formula, space group, theory, remark, mixing enthalpy with respect to Imm2 Mg2Cd3STe4 and Imm2 Zn2Cd3STe4 [meV/atom]
triclinic Cd6Zn3MgS2Te8, #1, vdW-DF2, doubtful: it includes the strain energy of another functional's geometry, 0.586